With r²SCAN, we obtain for the (100) surface plane of orthorhombic ruthenium diboride (5.7 Å slab) a WF of 5.07 eV. With GGA-PBE, we obtain for the (11-20) surface plane of WC-type niobium nitride (8.9 Å slab) a WF of 4.07 eV. As measured, NbN (phase not stated) has a work function of 3.92 eV. With SCAN, we obtain for the (10-10) surface plane of trigonal Sc<sub>2</sub>InN<sub>3</sub> [P-3m1, No. 164] (5.6 Å slab) a WF of 2.89 eV. Calculations on the (10-10) surface plane of hexagonal La<sub>2</sub>Sn [P6<sub>3</sub>/mmc, No. 194] (19.7 Å slab) with r²SCAN yield a WF of 3.16 eV. Calculations on the (100) surface plane of orthorhombic CoWP [Pnma, No. 62] (5.8 Å slab) with GGA-PBE yield a WF of 4.93 eV. Calculations on the (010) surface of TiIrSi2 [P21/m] (8.0 Å film) with DFT-LDA yield a WF of 5.00 eV. With PBE+rVV10L, we obtain for the (100) surface plane of tetragonal CuBiOTe [P4/nmm, No. 129] (4.0 Å slab) a WF of 3.66 eV. Calculations on the (10-10) surface plane of trigonal CoCu [P-3m1, No. 164] (8.6 Å slab) with GGA-PBEsol yield a WF of 4.87 eV. With r²SCAN, we obtain for a film with its surfaces parallel to the (100) planes of SnGe (ca. 11 Å thick, outermost tin exchanged for lead) a WF of 3.96 eV. With HSE, we obtain for the (0001) surface plane of hexagonal MoSn<sub>2</sub> [P6<sub>2</sub>22, No. 180] (4.9 Å slab) a WF of 4.39 eV. Calculations on the (110) surface plane of cubic ZrPtSn [F-43m, No. 216] (6.8 Å slab) with r2SCAN+D3(BJ) yield a WF of 4.21 eV. Calculations on the (110) surface of TaW [Pm-3m] (9.2 Å film) with GGA-PBE yield a WF of 4.75 eV. With GGA-PBE, we obtain for the (10-10) surface of hcp Ru [P63/mmc] (18.6 Å film) a WF of 4.77 eV. In the lab, the (10-10) surface of Ru (P63/mmc) shows a work function of 4.6 eV (single crystal, (10-10) face, recommended from several methods). Calculations on the (110) surface plane of tetragonal CoAgAl<sub>2</sub> [P4mm, No. 99] (9.0 Å slab) with GGA-PBE yield a WF of 4.47 eV. With PBE+D3(BJ), we obtain for a 2D sheet of tetragonal ScPd<sub>5</sub>I<sub>2</sub> [I4/mmm, No. 139] (1-layer slab) a WF of 4.46 eV. With GGA-PBEsol, we obtain for the (001) surface plane of FeSi-type ruthenium monosilicide (21.3 Å slab) a WF of 4.75 eV. Calculations on the (010) surface plane of orthorhombic BiVN<sub>2</sub>F<sub>2</sub> [Cmmm, No. 65] (3.8 Å slab) with GGA-PBE yield a WF of 5.18 eV. Calculations on the (100) surface plane of orthorhombic Ag<sub>3</sub>Sn [Pmmn, No. 59] (4.7 Å slab) with r2SCAN+D3(BJ) yield a WF of 4.48 eV. With PW91, we obtain for the (11-20) surface of RuIr [P-6m2] (5.4 Å film) a WF of 4.53 eV. With r²SCAN, we obtain for the (010) surface plane of orthorhombic PdNiGe<sub>2</sub> [Pmc2<sub>1</sub>, No. 26] (12.0 Å slab) a WF of 4.25 eV. With GGA-PBEsol, we obtain for the (010) surface plane of monoclinic LiMg<sub>2</sub>Sn [Cm, No. 8] (10.0 Å slab) a WF of 2.93 eV. With r2SCAN+rVV10+SOC, we obtain for a 2D sheet of rhombohedral B<sub>2</sub>CTe [R3m, No. 160] (3 monolayers) (remark: doubtful) a WF of 4.16 eV. Calculations on the (100) surface plane of orthorhombic W<sub>2</sub>MoGe<sub>2</sub>Si<sub>4</sub> [Fmm2, No. 42] (4.6 Å slab) with GGA-PBEsol yield a WF of 4.72 eV. Calculations on the (111) surface plane of niobium (3.8 Å slab) with optB88-vdW yield a WF of 4.08 eV. In experiments on the (111) surface of Nb (Im-3m), the work function is 4.36 eV (bcc, single crystal, (111) face). Calculations on the (100) surface plane of orthorhombic Nb<sub>2</sub>AsP [Imm2, No. 44] (5.1 Å slab) with GGA-PBE yield a WF of 4.56 eV. Calculations on the (010) surface plane of orthorhombic TaMo [Cmmm, No. 65] (9.3 Å slab) with DFT-LDA yield a WF of 4.49 eV. With GGA-PBEsol, we obtain for the (001) surface plane of orthorhombic iron diantimonide [Pnnm, No. 58] (4.7 Å slab) (remark: doubtful) a WF of 4.39 eV. With GGA-PBE, we obtain for a film with its surfaces parallel to the (100) planes of WMoSi<sub>4</sub> (~8 Å slab cut parallel to {001} of the tetragonal parent structure, with Al occupying the outermost Si sites) a WF of 3.29 eV. Calculations on the (010) surface of Nb2WVO8 [Cmm2] (6.8 Å film) with r²SCAN (remark: not the ground state) yield a WF of 4.85 eV. With r²SCAN, we obtain for the (100) surface plane of monoclinic ZrTiGe<sub>2</sub>Si<sub>2</sub> [C2, No. 5] (8.7 Å slab) a WF of 4.03 eV. Calculations on the (110) surface plane of tetragonal niobium phosphide [I4<sub>1</sub>md, No. 109] (5.9 Å slab) with GGA-PBEsol yield a WF of 3.92 eV. Calculations on the (10-10) surface plane of alpha-tantalum hemicarbide (10.7 Å slab) with GGA-PBE yield a WF of 3.66 eV.